First-principles data

Within PET-OMat-S (machine-learned potential), RuCu3Ni2 (P3m1) is found to have an E_form of 0.1 eV/atom.

HfSn2GeO8 (P2/m) was studied in MACE-MPA-0 (machine-learned potential), where its E_form equals -2.2 eV/atom.

Ga2S2Te (I4_1md) was studied in LDA, where its E_form equals -0.7 eV/atom.

Within SevenNet-0 (machine-learned potential), Mg2La3In (P4/mmm) is found to have an E_form of -0.3 eV/atom.

Within PBEsol, BaPdZnGa (R3m) is found to have an E_form of -0.5 eV/atom.

CaZn2SSe2 (I-4m2) was studied in HSE06, where its E_form equals -1.2 eV/atom.

Within HSE06, ScTiIr2 (Cmmm) (remark: doubtful: it includes the strain energy of another functional's geometry) is found to have an E_form of -1.1 eV/atom.

Within PET-OMat-S (machine-learned potential), Zn3In (R-3m) is found to have an E_form of 0.1 eV/atom.

SrGa2Bi (P4/mmm) was studied in PBEsol, where its E_form equals -0.3 eV/atom.

Within r²SCAN, V4InC2As (P-6m2) is found to have an E_form of -0.6 eV/atom.

SrHfCoAs2 (I-4m2) was studied in r2SCAN+rVV10, where its E_form equals -0.9 eV/atom.

Within MACE-MPA-0 (machine-learned potential), MgIr2Sn2 (P-3m1) is found to have an E_form of -0.3 eV/atom.